{"compound": "MnFe2Pd4Ni5", "space_group": "Pmm2", "system": "-1% biaxial strain in the (001) plane", "method": "PBEsol", "longest Ni–neighbour distance in the first coordination sphere [Å]": 2.692, "εzz (z normal to the (001) plane) [%]": 1.167}
{"compound": "ordered NiCl1.5Br0.5", "space_group": "C2/m", "system": "+1% biaxial strain in the (001) plane", "method": "rev-vdW-DF2", "longest Ni–neighbour distance in the first coordination sphere [Å]": 2.517, "εzz (z normal to the (001) plane) [%]": -0.722}